Simulation summary

At the r2SCAN meta-GGA level, Fe–Ta–Si amorphous alloy (64 at.% Fe, 20 at.% Ta and 16 at.% Si) (remark: a learned potential made the glass; some cells are partly ordered) shows a harmonic heat capacity (500 K) of 0.315 J/(g K) and a harmonic heat capacity (600 K) of 0.319 J/(g K).

At the r²SCAN+rVV10 level, a-Zr0.35Hf0.25La0.25Ti0.15Ox (remark: a learned potential made the glass) shows a harmonic heat capacity (100 K) of 0.158 J/(g K), a harmonic heat capacity (150 K) of 0.237 J/(g K), a harmonic heat capacity (200 K) of 0.297 J/(g K), a harmonic heat capacity (250 K) of 0.341 J/(g K), a harmonic heat capacity (300 K) of 0.373 J/(g K) and a harmonic heat capacity (400 K) of 0.413 J/(g K).

According to r²SCAN+rVV10, amorphous Si62Ca38 oxide (remark: a learned potential made the glass) has a harmonic heat capacity (500 K) of 0.919 J/(g K) and a harmonic heat capacity (600 K) of 0.968 J/(g K).

At the r2SCAN meta-GGA level, amorphous Co57Ni27B16 (remark: a learned potential made the glass; some cells are partly ordered) shows a harmonic heat capacity (100 K) of 0.230 J/(g K), a harmonic heat capacity (150 K) of 0.321 J/(g K), a harmonic heat capacity (200 K) of 0.374 J/(g K), a harmonic heat capacity (250 K) of 0.407 J/(g K), a harmonic heat capacity (300 K) of 0.427 J/(g K) and a harmonic heat capacity (400 K) of 0.451 J/(g K).

At the r²SCAN+rVV10 level, a-Si–Te (16 at.% Si and 84 at.% Te) (remark: a learned potential made the glass) shows a harmonic heat capacity (500 K) of 0.219 J/(g K) and a harmonic heat capacity (600 K) of 0.221 J/(g K).

According to r²SCAN+rVV10, amorphous Si86C14 at 2.503 g/cm³ (remark: a learned potential made the glass) has a harmonic heat capacity (500 K) of 0.863 J/(g K) and a harmonic heat capacity (600 K) of 0.892 J/(g K).

At the r²SCAN+rVV10 level, amorphous indium tin gallium oxide (In0.79Sn0.13Ga0.08O1.565) (remark: a learned potential made the glass) shows a harmonic heat capacity (100 K) of 0.165 J/(g K), a harmonic heat capacity (150 K) of 0.240 J/(g K), a harmonic heat capacity (200 K) of 0.297 J/(g K), a harmonic heat capacity (250 K) of 0.339 J/(g K), a harmonic heat capacity (300 K) of 0.368 J/(g K) and a harmonic heat capacity (400 K) of 0.405 J/(g K).

At the r²SCAN+rVV10 level, amorphous silicon lanthanum oxynitride (Si0.76La0.24O0.788N0.728) (remark: a learned potential made the glass) shows a harmonic heat capacity (100 K) of 0.182 J/(g K), a harmonic heat capacity (150 K) of 0.284 J/(g K), a harmonic heat capacity (200 K) of 0.372 J/(g K), a harmonic heat capacity (250 K) of 0.445 J/(g K), a harmonic heat capacity (300 K) of 0.506 J/(g K) and a harmonic heat capacity (400 K) of 0.596 J/(g K).

According to r²SCAN+rVV10, a-Ge–Te–S (5 at.% Ge, 14 at.% Te and 81 at.% S) (remark: a learned potential made the glass) has a harmonic heat capacity (500 K) of 0.503 J/(g K) and a harmonic heat capacity (600 K) of 0.509 J/(g K).

At the r²SCAN+rVV10 level, a-In0.64Hf0.19Si0.17Ox (remark: a learned potential made the glass) shows a harmonic heat capacity (500 K) of 0.425 J/(g K) and a harmonic heat capacity (600 K) of 0.440 J/(g K).

According to r²SCAN+rVV10, amorphous Sn52Ge30In18 oxide (remark: a learned potential made the glass) has a harmonic heat capacity (100 K) of 0.167 J/(g K), a harmonic heat capacity (150 K) of 0.248 J/(g K), a harmonic heat capacity (200 K) of 0.313 J/(g K), a harmonic heat capacity (250 K) of 0.362 J/(g K), a harmonic heat capacity (300 K) of 0.399 J/(g K) and a harmonic heat capacity (400 K) of 0.448 J/(g K).

At the r²SCAN+rVV10 level, a-Sb–Te (32 at.% Sb and 68 at.% Te) (remark: a learned potential made the glass) shows a harmonic heat capacity (100 K) of 0.169 J/(g K), a harmonic heat capacity (150 K) of 0.184 J/(g K), a harmonic heat capacity (200 K) of 0.190 J/(g K), a harmonic heat capacity (250 K) of 0.193 J/(g K), a harmonic heat capacity (300 K) of 0.194 J/(g K) and a harmonic heat capacity (400 K) of 0.196 J/(g K).

According to r²SCAN+rVV10, amorphous Ge40Te37Se23 (remark: a learned potential made the glass) has a harmonic heat capacity (100 K) of 0.198 J/(g K), a harmonic heat capacity (150 K) of 0.229 J/(g K), a harmonic heat capacity (200 K) of 0.243 J/(g K), a harmonic heat capacity (250 K) of 0.250 J/(g K), a harmonic heat capacity (300 K) of 0.254 J/(g K) and a harmonic heat capacity (400 K) of 0.258 J/(g K).

According to r²SCAN+rVV10, amorphous indium tin oxide (Sn/(In+Sn) = 0.46) (remark: a learned potential made the glass) has a harmonic heat capacity (500 K) of 0.426 J/(g K) and a harmonic heat capacity (600 K) of 0.439 J/(g K).

At the r2SCAN meta-GGA level, amorphous Mo50Ni50 (remark: a learned potential made the glass; some cells are partly ordered) shows a harmonic heat capacity (500 K) of 0.315 J/(g K) and a harmonic heat capacity (600 K) of 0.317 J/(g K).

According to r²SCAN+rVV10, amorphous zinc tin oxide (Zn0.77Sn0.23O1.23) (remark: a learned potential made the glass) has a harmonic heat capacity (100 K) of 0.212 J/(g K), a harmonic heat capacity (150 K) of 0.302 J/(g K), a harmonic heat capacity (200 K) of 0.369 J/(g K), a harmonic heat capacity (250 K) of 0.419 J/(g K), a harmonic heat capacity (300 K) of 0.454 J/(g K) and a harmonic heat capacity (400 K) of 0.497 J/(g K).